DFT results

harmonic free energies on optB88-vdW//rev-vdW-DF2 predicts that the NH3 adlayer on the Si-terminated (10-11) surface of hexagonal MoSi2 (A = 1.07 nm²) (remark: not checked against measurements; rough, and ignores reactions) has a θeq(200 °C, 10 Pa NH3) of 0.0 per nm², a θeq(300 °C, 10 Pa NH3) of 0.0 per nm² and a θeq(400 °C, 10 Pa NH3) of 0.0 per nm². harmonic free energies on RPBE//rev-vdW-DF2 gives atomic I adlayer on Al-terminated Ni2Al3(10-11) (A = 1.21 nm²) (remark: not checked against measurements; rough, and ignores reactions) a θeq(200 °C, 10 Pa I2) of 5.8 per nm², a θeq(300 °C, 10 Pa I2) of 5.8 per nm² and a θeq(400 °C, 10 Pa I2) of 5.8 per nm². harmonic free energies on r2SCAN+rVV10//rev-vdW-DF2 gives an adlayer of NO on Si-terminated HfSi(210) (axes b < c < a) (1.07 nm² cell) (remark: not checked against measurements; rough, and ignores reactions; a lower bound, as no denser layer was counted) a θeq(200 °C, 10 Pa NO) of 9.4 per nm², a θeq(300 °C, 10 Pa NO) of 9.4 per nm² and a θeq(400 °C, 10 Pa NO) of 7.5 per nm². harmonic free energies on r2SCAN+rVV10//rev-vdW-DF2 gives N-covered HfN(100) surface with Hf/N termination (atomic N adlayer) (A = 1.03 nm²) (remark: not checked against measurements; rough, and ignores reactions) a θeq(200 °C, 10 Pa N2) of 0.0 per nm², a θeq(300 °C, 10 Pa N2) of 0.0 per nm² and a θeq(400 °C, 10 Pa N2) of 0.0 per nm².